Calculated properties

We ran M08-SO on Pb3CdSe4 [Amm2] (at 3 GPa) and found that its theoretical bandgap energy is 2.56 eV.
When C₉H₁₁NS₃ [#1] is calculated with HSE06+D3, the electron effective mass is 3.11 m_e.
We ran r²SCAN-L on SrAsH [R3m] (+1.5% biaxial strain in the (0001) plane) and found that its directionally averaged hole effective mass (harmonic mean) is 0.306 m_e, its median optical transition energy is 4.356 eV, its elastic strain energy is 2.004 meV atom⁻¹ and its mean in-plane stress σ∥ (positive = tensile) is 1.067 GPa.
We ran BLYP on MgHg₃S₄ [#215] (remark: without LO-TO splitting) and found that its highest optical phonon frequency at Γ is 292 cm^-1.
We ran AM05 on Ti5Si [Cmmm] (at 5 GPa) (remark: doubtful: it includes the strain energy of another functional's geometry) and found that its H − H(R32) is 21.21 meV atom⁻¹.
We ran PET-OMat-S (machine-learned potential) on AgAuNiIn [#156] (remark: without LO-TO splitting) and found that its highest optical phonon frequency at Γ is 218 cm^-1.
We ran GW (G₀W₀@PBE) on RbCaH3 [Pm-3m] (+1.6% biaxial strain in the (001) plane) and found that its theoretical bandgap energy is 5.80 eV.
When Mg₃Cd₂Zn₃S₈ [#8] (at 12 GPa) is calculated with LDA, the directionally averaged hole effective mass (harmonic mean) is 0.533 m_e.